Calculated properties

crystal  space group  system  functional  theoretical band-gap energy [eV]
Rb₂YScSe₄  #10  +1.2% [001] uniaxial strain  GW (G₀W₀@PBEsol)  2.99